Relaxed structures from a DFT study of the aqueous cleavage of the Si-N bond of Si(OPO(OH)2)(OH)2-NHSiH3 (a cluster model of nitride in phosphoric acid) by HF2⁻ with NH4⁺; 3 further explicit waters, its parts already together

They can include metastable forms and fragments. Learned potentials proposed many of the starting structures.

The reactants' complex (2 F, 19 H, 2 N, 9 O, 1 P and 2 Si atoms, singlet), relaxed in B3LYP-D4 in a continuum of water:
35
pbc="F F F"
O -1.834 1.188 -1.818
P -1.752 0.479 -0.505
O -2.026 -1.011 -0.513
O -2.682 1.21 0.543
O -0.297 0.705 0.13
Si 1.28 0.325 0.218
O 1.743 -0.85 -0.77
O 1.701 0.195 1.767
N 2.101 1.805 -0.418
Si 2.255 3.265 0.687
F 0.96 -3.197 -0.288
F -0.101 -1.115 2.978
N -0.771 -2.712 -2.33
O 0.448 2.497 -2.487
O -2.253 0.415 2.994
O -0.915 -2.592 1.195
H -1.346 -2.023 -1.789
H -2.559 0.883 1.497
H 1.49 -1.813 -0.579
H 1.038 -0.301 2.35
H 1.532 2.097 -1.278
H 2.62 4.389 -0.195
H 0.927 3.435 1.302
H 3.309 2.945 1.664
H -0.103 -2.91 0.632
H 3.031 1.557 -0.79
H -0.035 -3.064 -1.675
H -0.335 -2.251 -3.135
H -1.357 -3.485 -2.66
H -0.411 2.032 -2.305
H 0.741 2.169 -3.351
H -2.969 -0.132 3.351
H -1.444 -0.162 3.02
H -0.559 -2.006 1.983
H -1.429 -1.965 0.574

The products' complex (2 F, 19 H, 2 N, 9 O, 1 P and 2 Si atoms, singlet), relaxed in B3LYP-D4 in a continuum of water:
35
pbc="F F F"
O -0.417 2.578 -1.115
P 0.458 1.723 -0.089
O 1.783 1.418 -0.752
O 0.535 2.419 1.241
O -0.375 0.382 0
Si -0.966 -0.81 1.009
O -0.658 -2.383 0.541
O -1.803 -0.391 2.397
N 1.505 -0.687 -2.51
Si -0.14 -0.735 -3.295
F 0.459 -0.832 1.952
F -2.453 -0.8 0.103
N -0.129 1.477 3.699
O -2.837 1.521 -1.378
O 1.908 -2.693 -0.6
O 2.994 -0.553 0.862
H 2.421 -2.046 -0.063
H 2.719 0.17 0.254
H -1.321 -2.752 -0.062
H 0.193 1.889 2.78
H 1.635 0.153 -1.875
H 0.034 -1.502 -4.544
H -0.524 0.663 -3.554
H -1.039 -1.415 -2.351
H 1.016 -2.684 -0.186
H 0.658 1.031 4.179
H -0.525 2.206 4.301
H 2.269 -0.657 -3.197
H -0.848 0.763 3.47
H -2.761 0.697 -0.852
H 1.675 -1.526 -1.893
H -1.361 2.248 -1.211
H -2.752 -0.243 2.27
H -3.563 2.017 -0.971
H 2.211 -0.647 1.439

An intermediate (2 F, 19 H, 2 N, 9 O, 1 P and 2 Si atoms, singlet), relaxed in B3LYP-D4 in a continuum of water:
35
pbc="F F F"
O -2.159 1.34 -1.406
P -1.853 0.345 -0.329
O -1.616 -1.08 -0.786
O -3.041 0.383 0.734
O -0.594 0.846 0.496
Si 0.934 0.415 1.007
O 1.672 -0.886 0.297
O 1.692 1.464 2.05
N 1.693 1.531 -0.43
Si 1.624 3.32 -0.21
F 0.92 -3.38 1.1
F 0.324 -0.523 2.316
N 0.613 -1.447 -2.358
O 0.123 1.313 -2.943
O -2.251 -1.206 2.77
O -1.435 -3.089 0.883
H -0.31 -1.472 -1.861
H -2.865 -0.194 1.529
H 1.464 -1.764 0.686
H 1.548 1.281 2.99
H 1.219 1.309 -1.325
H 1.675 3.923 -1.562
H 0.353 3.668 0.45
H 2.799 3.74 0.575
H -0.13 -3.266 1.027
H 2.669 1.242 -0.567
H 1.336 -1.402 -1.623
H 0.634 -0.567 -2.901
H 0.75 -2.26 -2.965
H -0.754 1.416 -2.496
H 0.213 2.069 -3.541
H -2.604 -1.144 3.67
H -1.32 -0.896 2.813
H -1.794 -2.685 1.703
H -1.527 -2.345 0.211

The reactants' complex (2 F, 19 H, 2 N, 9 O, 1 P and 2 Si atoms, singlet), relaxed in B3LYP-D4 in a continuum of water:
35
pbc="F F F"
O -2.917 0.61 -0.137
P -1.987 -0.39 0.467
O -1.789 -1.702 -0.25
O -2.435 -0.634 1.97
O -0.545 0.321 0.607
Si 1.052 0.153 0.86
O 1.618 -1.288 0.434
O 1.489 0.709 2.308
N 1.793 1.347 -0.272
Si 1.676 3.138 0.144
F 0.675 -0.78 4.299
F -0.903 -2.177 3.385
N -0.099 -1.75 -2.436
O 0.425 1.023 -2.626
O -1.83 2.286 -1.96
O 0.033 -3.269 1.058
H -0.775 -1.789 -1.631
H -1.867 -1.267 2.501
H 1.085 -2.116 0.671
H 1.222 0.204 3.121
H 1.336 1.212 -1.227
H 1.938 3.848 -1.12
H 0.303 3.342 0.637
H 2.704 3.395 1.166
H -0.069 -1.449 3.887
H 2.785 1.102 -0.425
H 0.756 -2.259 -2.193
H 0.133 -0.748 -2.621
H -0.517 -2.171 -3.271
H -0.431 1.513 -2.463
H 0.818 1.413 -3.422
H -2.271 1.684 -1.304
H -2.479 2.413 -2.668
H -0.223 -3.04 1.979
H -0.708 -2.883 0.53
